Computed values

When a gain peak (mostly the O-H stretch of weakly hydrogen-bonded OH bonded to Hf and Si) in the infrared difference spectrum (after less before, reacting groups only, field normal to the surface, 20 cm-1 line width) of the step O-H* + HfCl4 → O-HfCl3* + HCl on 4H-SiC(0001), with one OH on each top Si atom (1.0 nm² cell) is calculated with r2SCAN+rVV10 (remark: an idealized termination; the product may have lower forms), the harmonic frequency ω is 3584 cm^-1.
We ran HSE06 on r2SCAN geometries on an interstitial Fe atom in amorphous hydrogenated silicon nitride, a-SiN:H, containing 20 at.% H (cell average, taking the minimum-energy configuration from each cell) (remark: not checked against measurements; the glass is a bond-switching model; this method may prefer other sites; the guest binds to a flaw of the glass in some cells) and found that its acceptor level (0/-) above E_v is 3.64 eV.
When a Co_{i} center in ordered Hf0.5Zr0.5O2 (P2_1) (ordered alloy) is calculated with r2SCAN meta-GGA, the d_min(Co–O), q = +3 is 1.85 Å, the d_min(Co–O), q = +1 is 1.92 Å, the d_min(Co–O), q = 0 is 1.92 Å, the d_min(Co–O), q = -1 is 1.85 Å and the d_min(Co–O), q = -3 is 1.98 Å.
When the reaction Sc(tfac)* + 2 F* → Sc vacancy + ScF2(tfac)(g) (tfac = trifluoroacetylacetonate) at a top Sc atom (originally bonded to 5 F) on ScF3(100) at its fivefold site (1.62 nm² cell) is calculated with r2SCAN+rVV10 (remark: not checked against measurements; includes a rearrangement of the surface; the vacancy's form may be peculiar to r2SCAN+rVV10), the energy cost of releasing the etch product from the surface into the gas phase is 5.69 eV.
We ran TASK on an O vacancy with added 2 H near the interface of amorphous HfO2 on amorphous SiO2 (5.5 Å into the amorphous HfO2 from interface 1) (remark: one site in one model; a metastable level in HSE06; the passivant doesn't stay bonded at the defect; the same calculation in HSE06 missed its lab check) and found that its defect level (+4/+3) above E_V of a-HfO2 is 3.56 eV and its defect level (+3/+2) above E_V of a-HfO2 is 1.21 eV.
When the band of the bend of OH bonded to Si (mixed with the Si-O stretch of OH bonded to Si; motion of the slab's own bonds; 4 modes per cell) at the reacting site after the step O-H* + SiMe3Cl → O-SiMe2Cl* + CH4 on OH-terminated α-cristobalite SiO2(101) with 4.9 single Si-OH groups per nm² (A_cell = 1.6 nm²) is calculated with rev-vdW-DF2 (remark: not checked against measurements; the product may have lower forms), the surface-normal component of the infrared intensity per cell is 300 km/mol.
We ran DFT (PBEsol) on perovskite SrZrO3 with 2 Nb for Zr and 1 Sr vacancy in 8 formula units (lowest arrangement found, stress-free, space group P1, pseudocubic axes a ≤ b ≤ c, single domain at 0 K and fixed strain) (remark: the same calculation in r2SCAN+rVV10 missed its lab check; the cell is polar, so this may be a frozen ferroelectric's response) and found that its orientationally averaged static dielectric constant is 58.5, its a-axis static dielectric constant is 60.7, its zero-frequency dielectric constant for E ∥ b is 61.5 and its static ε_r along c is 53.3.
When an I_{P} center in ordered In0.5Al0.5P (P-4m2) is calculated with DD-RSH-CAM, the highest thermodynamically stable charge state is 2 e and the lower end of the stable charge-state range is 0.00 e.
We ran PBEsol ΔSCF on r2SCAN+rVV10 geometries on an I atom (bonded to Ti; one of 4 alike) of intact adsorbed TiI4 on OH/H-terminated Si(100)-(2×1) (one of each per dimer, all OH on the same side of the dimer row) (surface coverage 0.85 nm⁻²) (remark: not checked against measurements; the surface is metastable, as it has a lower form; less sure, as electrons probably drifted into a level that the hole pulls down) and found that its core-level I 3d5/2 binding-energy shift (relative to I bonded to Ti in gaseous titanium tetraiodide) is -2.05 eV.
When a S_{N}-N_{i} pair in wurtzite AlN (P6_3mc) (charge 0, Cs symmetry, local vibrational mode: the highest of 2, shared by the defect's S and N) is calculated with r2SCAN meta-GGA (remark: may lie within the host's longitudinal optical band), the Δω_harm (¹⁴N → ¹⁵N at the defect N) is -18.4 cm^-1 and the isotopic shift of the harmonic frequency on replacing the defect's ³²S with ³⁴S is -6.7 cm^-1.
When a Zn atom (bonded to 5 O at 1.90 to 2.32 Å) in amorphous In-Ga-Zn oxide (In:Ga:Zn = 1:3:6) (defect-free, quenched sample 7) is calculated with LAK on r2SCAN geometries (remark: such values missed their lab check; a learned potential made the glass; the sign means little, as η is near 1), the ⁶⁷Zn NQCC (C_Q) is -13.8 MHz.
We ran RPBE ΔSCF on r2SCAN+rVV10 geometries on a C atom (in C8H20N2Si; bonded to 2 H, N and C; C-N 1.49 Å, C-C 1.52 Å) of reacted SiH2(NEt2)2 (split into C8H21N2Si (on Mo) and H (on Mo)) on Mo(110) (clean surface) (surface coverage 0.65 nm⁻²) (remark: not checked against measurements; other products may be lower) and found that its core-level C 1s binding-energy shift (relative to C bonded to 2 H, N and C in gaseous SiH2(NEt2)2, after adding the adsorbate-free surface's work function) is -0.76 eV.
We ran r2SCAN+rVV10 on the reaction Ta-N-H* + AlMe3 → Ta-N-AlMe2* + CH4 (next cycle's ligand exchange; following N-H* + TaCl5 → N-TaCl4* + HCl and then N-TaCl4* + NH3 → N-TaCl3(NH2)* + HCl and then N-TaCl3(NH2)* + NH3 → N-TaCl2(NH2)2* + HCl and then N-TaCl2(NH2)2* + NH3 → N-TaCl(NH2)3* + HCl and then N-TaCl(NH2)3* + NH3 → N-Ta(NH2)4* + HCl; the grafted Ta is bonded to one NH of the surface) on β-Si3N4(0001) surface with 6.0 NH2/nm² and 6.0 NH/nm² (lateral cell size 1.50 nm²) and found that its zero-point correction to the activation barrier (from an intermediate) is -0.15 eV, its ZPE contribution to the barrier height measured from the separated reactants is 0.01 eV, its ZPE correction to E_ads (before reaction) is 0.11 eV and its ΔE_ZPE of reaction, separated products minus separated reactants is 0.04 eV.
We ran ωB97M-V//ωB97X-D3(BJ) on the ionizing electron–molecule collision e + Cr(C6H6) → C6H6 + Cr⁺ + 2e in the gas phase (remark: not checked against measurements) and found that its E_th (thermochemical, 0 K) is 6.82 eV.
When a Si_{La} center in A-type La2O3 (spin magnetic moments of 1 and 0 μB in charge states 0 and -1, respectively, metastable in charge state 0) is calculated with r2SCAN meta-GGA (remark: one charge is never the lowest (negative U); the host also self-traps holes; such energies were too low in their lab check), the vertical PL energy, valence band hole captured by the defect at q = -1 is 1.67 eV and the vertical valence-band-to-defect transition energy, initial charge 0 is 4.15 eV.
When an ordered monolayer of the carboxylic acid C8H8O2 (R-COOH → RCOO* + ½ H2, R = benzyl) on unmodified tantalum (110) (coverage 3.72 molecules nm⁻², 2 per surface cell) is calculated with BEEF-vdW on rev-vdW-DF2 geometries (remark: not checked against measurements), the φ (uncoated substrate) is 5.01 eV.